First-principles data

* ZnSnO3 [R32], at 5 GPa: GGA-PBEsol static dielectric constant 14
* Mg5Zn2O7 [C2/m], +3% uniaxial strain along [010]: GGA-PBEsol static dielectric constant 16